Computed values

RuIr5 (P4/mmm), (110) surface, 5.7 Å film by HSE06 -> calculated band gap 0.00 eV
Sr₂Ag₂In (C2/c) by HSE06 -> calculated band gap 0.00 eV
Fe₅WSi₄ (P4/mmm) by HSE06 -> calculated band gap 0.00 eV
YNbAsO (P4/nmm), (100) surface, 9.8 Å film by TM -> calculated band gap 0.00 eV
BaCaAs2 (P-6m2), (11-20) surface, 14.2 Å film by HSE06 -> calculated band gap 0.20 eV
TiRuFeAl(110) slab (F4̄3m), film thickness 6.3 Å by PBEsol+DMFT -> calculated band gap 0.00 eV
InSbTe₂ (P2₁/m), sheet, 2 layers thick by HISS -> calculated band gap 0.00 eV
IrGaGe₂(110) slab (Cmcm), film thickness 3.6 Å by vdW-DF3-opt2 -> calculated band gap 0.00 eV
ordered Y₂NiSi₁.₅Ge₀.₅ (Cm) by rVV10 -> calculated band gap 0.00 eV
HgIn₄P₄S(112̄0) slab (R3m), film thickness 4.2 Å by HSE06 -> calculated band gap 2.57 eV
LaTl2BiSe4 (P2/m) by SOGGA11 -> calculated band gap 0.58 eV
MgSi2O5 (Cmcm), (001) surface, 9.6 Å film by PBEsol -> calculated band gap 3.25 eV